Simulation summary

| formula | case | theory | remark | nearest-neighbor B-Te distance (charge state +3) [angstrom] | nearest-neighbor B-Te distance (charge state +1) [angstrom] | nearest-neighbor B-Te distance (charge state 0) [angstrom] | nearest-neighbor B-Te distance (charge state -1) [angstrom] |
|---|---|---|---|---|---|---|---|
| Te-I | B interstitial | DD-RSH-CAM | this charge state isn't settled | 2.21 | 2.19 | 2.20 | 2.22 |